formula; space group; theory; result
rhombohedral AuNb2C; R-3m; hybrid DFT (HSE06); D(E) averaged from about 0.4 eV below to about 0.4 eV above E_F 0.426 states/eV per atom
orthorhombic Mg4SeTe3; Amm2; PBEsol+D3(BJ); direction-averaged hole mass m_h (harmonic mean) 0.438 m₀